Computed values

When Co5Fe3 (Amm2) is calculated with LAK, the net magnetic moment μ is 2.1 Bohr magnetons per atom.